Calculated properties

* reaction 2 Ni(tmeda)Cl2(g) + 4 SiHCl3(g) → Ni2Si(s) + 2 tmeda(g) + 3 SiCl4(g) + 4 HCl(g), tmeda: tetramethylethylenediamine: CCSD(T) with measured sublimation enthalpies and rev-vdW-DF2's formation energy of the solid reaction enthalpy at 298 K 1.21 eV
* amorphous mixed oxide of indium, gallium and zinc in the atomic proportions 2:1:1, In atom (bonded to 5 O; 2.75 Å from the defect) at interstitial H (charge +1; as a hydroxyl; nearest metals Zn at 2.4 Å, Ga at 2.5 Å, In at 2.6 Å, In at 2.7 Å and In at 2.7 Å): LAK on r2SCAN geometries (remark: such values missed their lab check, which had only other elements; a learned potential made the glass) quadrupole coupling C_Q of ¹¹⁵In -228 MHz
* Pca2₁ HfO2 with 6.25% Y on cation sites, compensated by vacancies on 1.56% of O sites, (111) layer strained biaxially by -2%, random alloy modelled by a single Hf30Y2O63 SQS, no domain walls, long axis as 1 and polarization direction as 3, fluorite taken as the nonpolar reference: r2SCAN+rVV10 (remark: not checked against measurements) piezoelectric constant e33 -1.63 C/m², piezoelectric constant e31 -0.95 C/m², piezoelectric constant e32 -1.45 C/m², piezoelectric constant e15 -0.09 C/m², piezoelectric constant e24 0.68 C/m²
* dissociative electron ionisation of an isolated InClI2 molecule into InClI⁺, atomic iodine and 2 outgoing electrons: PBE0-D3(BJ)//ωB97X-D3(BJ) (remark: not checked against measurements) thermochemical threshold energy at 0 K 10.31 eV
* cubic cobalt disilicide (CoSi2) (Fm-3m), Cu substitutional on Co: r2SCAN (remark: not checked against measurements) formation energy relative to that of Cu's most stable site (extreme Co-rich limit, where a native defect costs no energy) 0.00 eV, formation energy relative to that of Cu's most stable site (extreme Si-rich limit, where a native defect costs no energy) 0.00 eV, formation energy relative to that of Cu's most stable site (chemical potentials midway between their two extremes) 0.00 eV
* M-phase (P21/c) ZrO2 (011) film with 8 layers of metal ions and vacuum on both sides, after adsorption of 3 H2O per 38 Å² on each of the two surfaces: r2SCAN+rVV10 (remark: this method missed its lab check) surface energy (mean of both faces, relative to the crystal and free H2O at 0 K) -0.19 J/m2, energy change from the bare film (per H2O taken up, negative if favorable) -1.573 eV
* a-Al2O3 with a surface OH coverage of 7.2 per nm², reaction O-H* + Mo(MeCp)(CO)2(NO) → O-Mo(CO)2(NO)* + MeCpH (Mo(MeCp)(CO)2(NO) = dicarbonyl(methylcyclopentadienyl)(nitrosyl)molybdenum) at a full inhibitor layer of aniline (bound by aniline + OH* → C6H6N* + H2O; 4.5 per nm²), less one molecule per cell,, 1.11 nm² of surface per supercell: r2SCAN+rVV10 (remark: not checked against measurements; from a constrained structure, not a true saddle; one patch of a glass that a learned potential made; the slab has a lower form) transition-state energy (relative to the separated reactants) 4.17 eV, activation barrier (from the adsorbed state) 4.82 eV, shift of the transition-state energy by the inhibitor (inhibited less uninhibited surface, each at its best site) 3.99 eV
* gaseous TiMeF⁻, doublet, anion of: fluoro(methyl)titanium: ωB97X-D3(BJ) Ti-C distance 2.150 Å, Ti-F distance 1.851 Å, C-Ti-F angle 132 degrees
* lanthanum-doped wurtzite AlN (8.33% of cation sites) with dopants only in alternate basal planes, free of stress, Al44La4N48 per cell, easiest unconstrained route found for 180° polarization switching in 48 formula units: PBEsol (remark: not checked against measurements) switching barrier 75.7 meV per formula unit
* a-In-Zn-O (In:Zn = 5:1) containing an O_i defect, at a site where it rests at charge 0 as a peroxide ion, with O bonded to Zn at 1.98 Å, Zn at 2.05 Å, In at 2.22 Å, and O bonded to Zn at 2.01 Å, In at 2.42 Å, In at 2.44 Å: DD-PBE0 (remark: a learned potential made the glass; not checked against measurements, and a related check on crystals missed; a single hole may be bound too weakly; one site in one model) transition level below conduction band (0/-1) 0.15 eV, transition level above valence band (0/-1) 2.39 eV
* fcc calcium: RPBE (remark: not checked against measurements) electron-phonon coupling constant λ 0.129, transport electron-phonon coupling constant λ_tr 0.116, logarithmic average phonon energy ω_log 12.3 meV
* amorphous mixed oxide of indium, gallium and zinc in the atomic proportions 1:2:1, O atom (neighbours Ga at 1.92 Å (which has 4 O), Zn at 1.99 Å (4 O), Ga at 2.06 Å (3 O), In at 2.39 Å (6 O); 3.6 Å from the defect) at an O vacancy (charge 0; the missing O was bonded to 3 Ga; nearest metals Ga at 1.6 Å, Ga at 1.8 Å, Ga at 2.4 Å, Zn at 2.7 Å and Ga at 3.5 Å): HSE06 ΔSCF on r2SCAN geometries (remark: not checked against measurements; a learned potential made the glass) core-level O 1s binding-energy shift (relative to its element's mean in the defect-free film) 0.59 eV